First-principles data

We ran rev-vdW-DF2 on the CH3CH2OH* → CH2CH2OH* + H* step on the (111) facet of Ir precovered with 1.9 hfac per nm² (1.61 nm² cell, hfac: hexafluoroacetylacetonate) (remark: this method missed its lab check on clean surfaces' barriers) and found that its E_a from the adsorbed reactant is 0.69 eV and its reverse reaction barrier with respect to separately adsorbed products is 0.64 eV.

We ran r2SCAN+rVV10 on the Se_S/V_S complex (vacancy on the opposite side of the layer) in free-standing monolayer 2H-MoS2 (remark: such values missed their lab check) and found that its (-/0) thermodynamic transition level above the valence band edge is 1.55 eV, its (-/0) thermodynamic transition level below the conduction band edge is 0.21 eV and its ε(0/-1) − E_vac is -4.61 eV.

When interstitial He (He_i) diffusion in tantalum nitride (TaN) [P-62m] (at the highest saddle for diffusion along [001], He next to 3 Ta and 3 N) is calculated with r²SCAN, the closest He-Ta contact is 1.72 Å, the closest He-N contact is 1.93 Å, the distance from He to the nearest ideal Ta lattice site is 1.54 Å and the He hop length is 1.55 Å.

We ran PBEsol on the band of the antisymmetric C-H stretch of CH3 bonded to Si (6 modes per cell) at the reacting site after the step O-H* + SiMe3(NMe2) → O-SiMe3* + HNMe2 on α-quartz SiO2(0001) surface with 9.7 geminal silanols/nm² (1.4 nm² cell) (remark: such values missed their lab check in r2SCAN+rVV10; the product may have lower forms) and found that its intensity-weighted band center in the harmonic approximation is 3039 cm^-1.

We ran r2SCAN+rVV10 on the reaction Sn(C2H5)2* + F* + C2H6(g) → Sn(C2H5)3* + HF(g) at a top Sn atom (originally bonded to 6 F) on SnF4 (001) surface (1.65 nm² cell) (remark: not checked against measurements; a state may be metastable) and found that its reaction energy of ligand uptake is 2.16 eV.

We ran r²SCAN on a Si substitutional on Ge paired with a Hf substitutional on Ge (Si_Ge–Hf_Ge) in alpha-quartz germanium dioxide [P3121] (charge 0, atom: O with 1 Si at 1.61 Å and 1 Hf at 1.94 Å, 1.6 Å from the defect) and found that its net Bader charge on O in the ground state is -1.45 e and its shift in the QTAIM atomic charge of O from its value in the defect-free crystal is -0.19 e.

We ran RPBE on Al diffusion along the (11-24)[1-100] symmetric tilt grain boundary in hcp Ru (remark: the same calculation in r2SCAN missed its lab check) and found that its E_m(Al_Ru–V_Ru) along [1-100] is 1.54 eV, its E_m(Al_Ru–V_Ru) along [22-4-3] is 1.55 eV, its barrier to aluminum migration by an interstitial or interstitialcy mechanism along [1-100] is 2.11 eV and its barrier to aluminum migration by an interstitial or interstitialcy mechanism along [22-4-3] is 1.78 eV.

When the aqueous conversion of [WO2(C2H4O2)(OH)(H2O)]⁻ (distorted octahedral, singlet, ligand bound by 2 alcohol O) to [WO2(C2H4O2)(OH)]⁻ (trigonal bipyramidal, singlet, ligand bound by 2 alcohol O) (balanced by liquid water; ligand, in any protonation state: ethylene glycol) is calculated with r2SCAN-D4/SMD//B3LYP-D4 with no outer waters (remark: not checked against measurements), the standard Gibbs free energy change at 25 °C is -8.9 kJ mol⁻¹.

When an O atom (bonded to 2 In and 1 Ga; 3.52 Å from the defect) at an O vacancy (charge 0; the missing O was bonded to 2 In and 2 Ga; nearest metals In at 2.0 Å, Ga at 2.0 Å, Ga at 2.4 Å, In at 2.9 Å and In at 3.4 Å) in In-Ga-O in the amorphous phase (In:Ga at. ratio 1:1) is calculated with HSE06 on r2SCAN geometries (remark: such values missed their lab check; a learned potential made the glass), the ¹⁷O quadrupolar coupling constant C_Q is 6.40 MHz.

We ran r2SCAN+rVV10 on the etch step (*Si)SiCl3 → *SiCl + SiCl2(g) (SiCl2 leaving; once the site has reacted with 2 HCl) on Si(110), with one H on each top Si atom (1.25 nm² cell) (remark: other bonds change too; so low a frequency is only rough) and found that its ν_imag(TS) (lower bound) is 129 cm^-1.

We ran r²SCAN on cleavage through a sheet of Al on Ni sites in the (110) plane of NiAl [Pm-3m] (2.16 Al per nm² or 1 per 4 primitive cells of the plane, neutral cell, cut between atomic planes 2.02 Å apart, with Ni and Al outermost on both sides) and found that its cleavage stress σ at an opening of 2.2 Å (unrelaxed) is 3.13 GPa.

When interstitial Ni (Ni_i) in monoclinic hafnium oxide [P21/c] (net spin 1 μB at charge +1 and 0 μB at charge 0) is calculated with r²SCAN (remark: a lower electronic state was found; other motions may carry the capture; one vibration describes it poorly; the host also self-traps holes; such barriers missed their lab check, and real ones can be far lower), the ΔE_b for h⁺ capture (Marcus), initial charge state 0 is 0.38 eV.

We ran LAK on r2SCAN geometries on AlSb (F-43m) with Cd on 3.12% of the Al sites (5.4×10²⁰ cm⁻³) (periodic array of neutral dopants, at the undoped r2SCAN+rVV10 lattice, no spin-orbit coupling) (remark: not checked against measurements) and found that its VBM position above E_F is 0.160 eV and its E_C − E_F is 1.730 eV.

We ran LDA on PBEsol geometries on random vacancies on the Ti sublattice of pentatitanium trisilicide (Ti5Si3) [P63/mcm] (6.2 per 100 lattice sites, or 10% of the Ti sites, begun with parallel moments) (remark: relaxed without spin) and found that its average magnitude of the atomic magnetic moments is 0.00 Bohr magnetons and its maximum magnitude of the on-site magnetic moment is 0.00 Bohr magnetons.

We ran ωB97X-D3(BJ) on the transition state of the gas-phase ligand exchange Cu(acac)2 + SiCl4 → Cu(acac)Cl + SiCl3OC(CH3)(CHC(CH3)(O)) (doublet path, step 2 of 2; acac: acetylacetonate) and found that its Cu–O separation for the bond that undergoes scission in the reaction is 2.04 Å, its MBO(Cu–O) for the bond broken during the reaction is 0.46, its Si–Cl separation for the bond that undergoes scission in the reaction is 2.67 Å, its MBO(Si–Cl) for the bond broken during the reaction is 0.41, its Cu–Cl distance (bond formed in the reaction) is 2.24 Å and its Mayer bond order of the Cu–Cl bond formed in the reaction is 0.75.

When layered hexagonal phase of AlN containing magnesium at 37.5% and molybdenum at 12.5% of the cation sites, constrained to stay flat (stress-free, one quasi-random Al24Mg18Mo6N48 cell) is calculated with PBEsol (remark: the same calculation in HSE06 missed its lab check; a structure wasn't relaxed in its final electronic state; a structure has almost no gap, so the k-mesh may be too coarse), the computed energy band gap (counting any defect levels) is 0.00 eV.

When a Cr substitutional on La (Cr_La) in hexagonal lanthanum oxide (net spin 1 μB at charge +4 and 0 μB at charge +3) is calculated with HISS (remark: an unsure charge correction; the host itself traps this carrier about as well; this method missed its lab check), the (3+/4+) thermodynamic transition level above the valence band edge is 0.89 eV and the (3+/4+) thermodynamic transition level below the conduction band edge is 5.00 eV.

When the pre-reactive complex for the protonolysis reaction Pt(CH3)F(CO)2 + HF → PtF2(CO)2 + CH4 in the gas phase (singlet) is calculated with ωB97X-D3(BJ), the Pt–C separation for the bond that undergoes scission in the reaction is 2.05 Å, the MBO(Pt–C) for the bond broken during the reaction is 0.90, the H–F separation for the bond that undergoes scission in the reaction is 0.96 Å, the MBO(H–F) for the bond broken during the reaction is 0.86, the Pt–F distance (bond formed in the reaction) is 3.51 Å and the Mayer bond order of the Pt–F bond formed in the reaction is 0.02.

When an extra La atom in amorphous Zr2Al2O7 (charge +3, Fermi level at mid-gap, mean over cells' lowest sites) is calculated with DD-PBE0 on r2SCAN geometries (remark: not checked against measurements; a learned potential made the glass), the solution energy referenced to the isolated La atom is -9.05 eV.

When hydrogen interstitial near the interface between orthorhombic Hf0.5Zr0.5O2(100) and amorphous Al2O3 (0.2 Å into the orthorhombic Hf0.5Zr0.5O2 from interface 2, bonded to 1 O at charge +1, bonded to 1 Al at charge -1) is calculated with TASK (remark: one site in one model; a metastable level in HSE06; the H stays a proton, with its electrons on the stack's own atoms; its depth differs with its charge; the same calculation in HSE06 missed its lab check), the E_t − E_V (0/-1, o-Hf0.5Zr0.5O2) is 1.49 eV.

When a Te substitutional on S (Te_S) in sphalerite (zinc sulfide) is calculated with DD-RSH-CAM, the zero-phonon line for electron capture in charge state +1 is 3.69 eV, the Franck-Condon shift d_FC for capture of an electron by a center of charge +1 is 0.44 eV, the mean energy of the phonons coupled to electron capture by a center of charge +1 is 27 meV, the lower bound on the Huang–Rhys factor S for electron capture in charge state +1 is 16.2, the classical CC-diagram barrier to nonradiative electron trapping by a defect of charge +1 is 6.02 eV and the emission maximum assuming radiative electron capture by a center of charge +1 is 3.25 eV.

We ran HSE06 on Zn at a substitutional site (Zn_C) in carbon (C) [Fd-3m] (charge -1, spin 1/2, about C3v symmetry, nucleus: Zn with 4 C at 1.78 to 1.85 Å, part of the defect, 1.85 Å from the atom with the most spin) (remark: the isotropic part lacks core polarization) and found that its ⁶⁷Zn principal hyperfine coupling constant (smallest in magnitude) is 19.3 MHz, its middle ⁶⁷Zn A-tensor principal value (ordered by magnitude) is -64.3 MHz and its largest-magnitude principal value of the ⁶⁷Zn hyperfine tensor is -64.3 MHz.

When a Mn substitutional on In (Mn_In) in bixbyite indium oxide [Ia-3] (on the In site with 6 O neighbours at a mean 2.19 Å, net spin 3 μB at charge +1 and 4 μB at charge 0, in a metastable form at charge +1) is calculated with r²SCAN (remark: from an extrapolated curve; such values missed their lab check), the Franck–Condon shift d_FC in charge state 0, from the geometry of charge state +1 is 1.16 eV and the dimensionless Huang–Rhys coupling constant S for the defect relaxing in charge state 0 from its charge +1 geometry is 29.

When C-substituted 2H-MoS2 (P63/mmc, 2.08% of S replaced, N_C = 7.7×10²⁰ cm⁻³) (bulk layered crystal, periodic array of neutral dopants, at the undoped r2SCAN+rVV10 lattice, no spin-orbit coupling) is calculated with LAK on r2SCAN+rVV10 geometries (remark: not checked against measurements), the doping-induced shift of the lowest level of the split conduction band edge is 0.025 eV, the CB-edge spectral weight in the lowest split level is 62 %, the change in energy on doping of the second-lowest level arising from the conduction band edge splitting is 0.089 eV, the fraction of conduction-band-edge spectral weight in the second lowest of the split levels is 19 %, the doping-induced shift of the third-lowest sublevel of the split conduction band edge is 0.297 eV and the third-lowest split CB-edge level spectral weight is 8 %.